{"compound": "As1 Br2 Cl1 Sr3", "space_group": "P4/mmm", "method": "HSEsol", "elastic constant C13 [GPa]": 8.92, "elastic constant C33 [GPa]": 81.85, "elastic constant C44 [GPa]": 14.59, "polycrystalline Poisson's ratio ν (Hill average)": 0.238, "v_L (polycrystal) [km s⁻¹]": 4.064, "polycrystalline transverse sound velocity [km s⁻¹]": 2.383}
{"compound": "Al4 As7 Ga3", "space_group": "R3m", "method": "PBEsol", "elastic constant C13 [GPa]": 35.73, "elastic constant C33 [GPa]": 141.5, "elastic constant C44 [GPa]": 36.15, "polycrystalline Poisson's ratio ν (Hill average)": 0.258, "Vickers hardness (empirical model) [GPa]": 6.197, "v_L (polycrystal) [km s⁻¹]": 5.355}